Computed values

Formula  Space group  System  experiment  Theory  Remark  Result
BaMgFe$_4$O$_7$  Cc  -  -  the RPA on the spins' coupling (on r2SCAN+U's orbitals)  -  E$_{AFM}$ − E$_{FM}$ (RPA) -155 meV per magnetic atom
PdAs$_2$O$_6$  P-31m  -  -  HSE06  -  bulk modulus K at the HSE06 level 166 GPa; G$_{HSE06}$ 87.4 GPa; Young's modulus calculated with HSE06 223 GPa
Ti2PdCu2  P4/nmm  -  -  a learned potential, quasi-harmonic to first order, on a structure that the potential relaxed and DFT didn't  -  MLIP-predicted CLTE at T = 300 K, averaged over the three axes 10.2 ×10⁻⁶ K⁻¹; mean linear thermal expansion coefficient from 300 to 1000 K predicted by a machine-learning potential 10.7 ×10⁻⁶ K⁻¹; average Grüneisen parameter at 300 K from a machine-learning potential 1.67; constant-volume temperature derivative of pressure at 300 K from a machine-learned force field 4.53 MPa/K; axial thermal expansivity along a at T = 300 K using a machine-learned force field 9.9 ×10⁻⁶ K⁻¹; linear thermal expansion coefficient along the b axis at 300 K from a machine-learned potential 9.9 ×10⁻⁶ K⁻¹
KSb$_2$Se$_4$(10-1) surface  P-1  -  -  r²SCAN  -  VBM depth below vacuum 4.56 eV
Ni$_2$O(PO$_4$)  I4$_1$/amd  -  -  r²SCAN  -  D$_{calc}$ 4.61 g/cc; decomposition energy ΔE$_d$ (compound minus competing phases) -5 meV/atom; atomisation energy per atom 5.07 eV/atom; DOS(E$_F$) 0.09 per eV per atom
Dy$_3$Co$_6$Ge$_5$  Immm  -  -  r2SCAN+Gutzwiller  4f moments left out  mass enhancement in the Gutzwiller approximation 1.15; single-component local moment m$_{rms}$ of the most magnetic site within the Gutzwiller approximation (GA) 1.378 Bohr magnetons
benitoite-type KCaP$_3$O$_9$  -  -  -  r²SCAN  -  bulk modulus B 47 GPa
Ba$_2$BiTaO$_6$(110) surface  C2/m  -  -  r²SCAN  perhaps lowered by a distortion  specific surface energy 0.65 J/m^2
CaCuBi  F-43m  -  -  r²SCAN  -  magnetic moment per atom 0.00 μB/atom
AlV$_3$O$_9$  C2/c  -  -  HSE06  -  volume 14.7 Å^3/atom
Mn$_2$As  P4/nmm  -  -  PBEsol+DMFT at 600 K with a fixed double counting  -  magnetic-ion contribution to the states at the poorer edge of the DMFT gap (0 if there is no gap or a wide band sets it) 0.00 %
α-Al2O3  R-3c  (11-23) surface  Al2O3 (R-3c): mean surface energy = 1 J/m² (from equilibrium with liquid nickel, sessile drop)  r²SCAN  -  specific surface energy 2.16 J/m^2